Calculated properties

r2SCAN+rVV10 predicts that hydroxylated α-Al2O3(1-102), with 4.1 terminal OH and 4.1 bridging OH per nm², after adsorbing 1.6 HCl per nm² (1.22 nm² cell) (remark: the starting surface has a lower form) has a VBM of the upper half of the slab vs. vacuum of -6.85 eV and a LUMO energy of the top half of the slab with respect to the vacuum level of -1.44 eV.
r2SCAN+rVV10 predicts that a surface W atom (bonded to 10 W, and to Cl and Al of the adsorbate; 0.1 Å above the adsorbate-free surface's top heavy atom) beside intact adsorbed AlMe2Cl on bare W(110) surface (coverage 0.88 per nm²) (remark: at best metastable, as a reacted form is lower) has a d_min(W–W) of 2.72 Å, a maximum bond distance r_max(W–W) of 3.22 Å, a surface–adsorbate W–Cl bond length of 2.53 Å and a surface–adsorbate W–Al bond length of 2.97 Å.
HSE06 on r2SCAN geometries predicts that an O atom (bonded to 4 In at 2.07 to 2.44 Å) in amorphous In-Ga oxide (In:Ga = 2:1) (defect-free, quenched sample 6) (remark: such values missed their lab check; a learned potential made the glass) has a ¹⁷O quadrupole coupling C_Q (eQV_zz/h) of 3.44 MHz.
ωB97M-V/SMD//B3LYP-D4 with no outer waters predicts that aqueous [Hf(C9H6NO)(OH)(H2O)5]²⁺ (dodecahedral, singlet, ligand bound by 1 phenolic O and 1 ring N; ligand, in any protonation state: 8-hydroxyquinolinate) has a partial charge on Hf from IAO population analysis of 1.73 e, an intrinsic atomic orbital charge on the 8-hydroxyquinolinate ligand of -0.31 e, an average IAO charge per water ligand of 0.20 e, an IAO charge on the hydroxide ligand of -0.44 e and an IAO charge on the most positive H of 0.446 e.
rev-vdW-DF2 predicts that an ordered monolayer of the sulfonic acid C18H38O3S (R-SO3H → RSO3* + H*, R = octadecyl, H* on a surface anion) on adsorbate-free MgO(100) (4.55 molecules per nm², 2 per cell) (remark: this kind of calculation missed its lab check; such tilts were far too large) has an average tail tilt angle from the surface normal of 39.5 °.
harmonic transition-state theory on rev-vdW-DF2 predicts that the reaction Al(hfac)(CH3)2* → Al(CH3)2* + hfac* on Al/Cu-terminated θ-CuAl2(101) (hfac: hexafluoroacetylacetonate) (remark: this method missed its lab check on barriers; the surface itself rearranges; no saddle, and the path may rise further) has a lg(k_rev/s⁻¹) at 300 °C, site-normalised, unit coverages of 11.5.
DD-RSH-CAM predicts that a Ta_Ga center in ordered Ga0.875Al0.125As (space group F-43m, cubic) (an ordered alloy, on the 4a site with 4 As neighbours at a mean 2.46 Å) (remark: a charge may not be stable) has a highest stable charge state of 2 e.
r2SCAN+rVV10 gives an O vacancy plus F close to the interface between amorphous Al2O3 and a MoS2 monolayer (1.5 Å into the amorphous Al2O3 from interface 1) (remark: one site in one model; shallow levels aren't counted) a charge state stable throughout the bandgap of single-layer MoS2 of 1 e.